Simulation summary

According to binary-encounter-Bethe (BEB) theory on Hartree-Fock orbitals with an ωB97M-V threshold, gaseous Mn(OH) (name: hydroxomanganese) (remark: not checked against measurements; Hartree-Fock's electronic state may differ from DFT's) has an electron-impact TICS at 50 eV of 5.26 Å², an electron-impact TICS at 70 eV of 5.52 Å², an electron-impact TICS at 100 eV of 5.47 Å², an electron-impact TICS at 200 eV of 4.63 Å², an electron-impact TICS at 500 eV of 2.95 Å² and an electron-impact TICS at 1000 eV of 1.86 Å².
According to binary-encounter-Bethe (BEB) theory on Hartree-Fock orbitals with an ωB97M-V threshold, gaseous Mo(Me-amd) (name: (N,N'-dimethylacetamidinato)molybdenum) (remark: not checked against measurements; Hartree-Fock's electronic state may differ from DFT's) has an electron-impact TICS at 50 eV of 18.8 Å², an electron-impact TICS at 70 eV of 19.7 Å², an electron-impact TICS at 100 eV of 19.1 Å², an electron-impact TICS at 200 eV of 15.2 Å², an electron-impact TICS at 500 eV of 8.94 Å² and an electron-impact TICS at 1000 eV of 5.43 Å².
At the binary-encounter-Bethe (BEB) theory on Hartree-Fock orbitals with an ωB97M-V threshold level, gaseous InMe2(PH3) (name: dimethyl(phosphine)indium) (remark: not checked against measurements) shows an electron-impact TICS at 50 eV of 15.1 Å², an electron-impact TICS at 70 eV of 15.6 Å², an electron-impact TICS at 100 eV of 14.9 Å², an electron-impact TICS at 200 eV of 11.6 Å², an electron-impact TICS at 500 eV of 6.77 Å² and an electron-impact TICS at 1000 eV of 4.11 Å².
According to binary-encounter-Bethe (BEB) theory on Hartree-Fock orbitals with an ωB97M-V threshold, gaseous AgCp (name: (cyclopentadienyl)silver) (remark: not checked against measurements; Hartree-Fock's electronic state may differ from DFT's) has an electron-impact TICS at 50 eV of 16.3 Å², an electron-impact TICS at 70 eV of 17.1 Å², an electron-impact TICS at 100 eV of 16.6 Å², an electron-impact TICS at 200 eV of 13.3 Å², an electron-impact TICS at 500 eV of 7.95 Å² and an electron-impact TICS at 1000 eV of 4.86 Å².
At the binary-encounter-Bethe (BEB) theory on Hartree-Fock orbitals with an ωB97M-V threshold level, gaseous HfCp(NMe2)2 (name: (cyclopentadienyl)bis(dimethylamido)hafnium) (remark: not checked against measurements; Hartree-Fock's electronic state may differ from DFT's) shows an electron-impact TICS at 50 eV of 29.7 Å², an electron-impact TICS at 70 eV of 31.3 Å², an electron-impact TICS at 100 eV of 30.3 Å², an electron-impact TICS at 200 eV of 24.0 Å², an electron-impact TICS at 500 eV of 14.0 Å² and an electron-impact TICS at 1000 eV of 8.49 Å².
At the binary-encounter-Bethe (BEB) theory on Hartree-Fock orbitals with an ωB97M-V threshold level, gaseous Al(NMe3) (name: (trimethylamine)aluminium) (remark: not checked against measurements) shows an electron-impact TICS at 50 eV of 15.8 Å², an electron-impact TICS at 70 eV of 15.7 Å², an electron-impact TICS at 100 eV of 14.5 Å², an electron-impact TICS at 200 eV of 10.9 Å², an electron-impact TICS at 500 eV of 6.16 Å² and an electron-impact TICS at 1000 eV of 3.68 Å².
According to binary-encounter-Bethe (BEB) theory on Hartree-Fock orbitals with an ωB97M-V threshold, gaseous MnBr(CO)2 (name: bromodicarbonylmanganese) (remark: not checked against measurements; Hartree-Fock's electronic state may differ from DFT's) has an electron-impact TICS at 50 eV of 11.1 Å², an electron-impact TICS at 70 eV of 11.9 Å², an electron-impact TICS at 100 eV of 11.8 Å², an electron-impact TICS at 200 eV of 9.79 Å², an electron-impact TICS at 500 eV of 6.04 Å² and an electron-impact TICS at 1000 eV of 3.76 Å².
According to binary-encounter-Bethe (BEB) theory on Hartree-Fock orbitals with an ωB97M-V threshold, gaseous Ge(dmamp) (name: (1-dimethylamino-2-methyl-2-propoxo)germanium) (remark: not checked against measurements) has an electron-impact TICS at 50 eV of 21.5 Å², an electron-impact TICS at 70 eV of 22.7 Å², an electron-impact TICS at 100 eV of 22.0 Å², an electron-impact TICS at 200 eV of 17.4 Å², an electron-impact TICS at 500 eV of 10.2 Å² and an electron-impact TICS at 1000 eV of 6.18 Å².
At the binary-encounter-Bethe (BEB) theory on Hartree-Fock orbitals with an ωB97M-V threshold level, gaseous La(CF3)2 (name: bis(trifluoromethyl)lanthanum) (remark: not checked against measurements; Hartree-Fock's electronic state may differ from DFT's) shows an electron-impact TICS at 50 eV of 11.4 Å², an electron-impact TICS at 70 eV of 13.0 Å², an electron-impact TICS at 100 eV of 13.6 Å², an electron-impact TICS at 200 eV of 12.1 Å², an electron-impact TICS at 500 eV of 7.83 Å² and an electron-impact TICS at 1000 eV of 4.96 Å².
At the binary-encounter-Bethe (BEB) theory on Hartree-Fock orbitals with an ωB97M-V threshold level, gaseous MoOCl(NEtMe) (name: chloro(ethylmethylamido)oxomolybdenum) (remark: not checked against measurements; its ionization threshold is unsure; Hartree-Fock's electronic state may differ from DFT's; a ground state's spin is unsure) shows an electron-impact TICS at 50 eV of 16.7 Å², an electron-impact TICS at 70 eV of 18.0 Å², an electron-impact TICS at 100 eV of 17.8 Å², an electron-impact TICS at 200 eV of 14.5 Å², an electron-impact TICS at 500 eV of 8.64 Å² and an electron-impact TICS at 1000 eV of 5.28 Å².
According to binary-encounter-Bethe (BEB) theory on Hartree-Fock orbitals with an ωB97M-V threshold, gaseous InH2(NiPr2) (name: (diisopropylamido)dihydridoindium) (remark: not checked against measurements) has an electron-impact TICS at 50 eV of 21.5 Å², an electron-impact TICS at 70 eV of 22.9 Å², an electron-impact TICS at 100 eV of 22.4 Å², an electron-impact TICS at 200 eV of 18.0 Å², an electron-impact TICS at 500 eV of 10.7 Å² and an electron-impact TICS at 1000 eV of 6.52 Å².
According to binary-encounter-Bethe (BEB) theory on Hartree-Fock orbitals with an ωB97M-V threshold, gaseous BH(OMe) (name: hydrido(methoxo)boron) (remark: not checked against measurements) has an electron-impact TICS at 50 eV of 5.97 Å², an electron-impact TICS at 70 eV of 6.43 Å², an electron-impact TICS at 100 eV of 6.35 Å², an electron-impact TICS at 200 eV of 5.14 Å², an electron-impact TICS at 500 eV of 3.07 Å² and an electron-impact TICS at 1000 eV of 1.87 Å².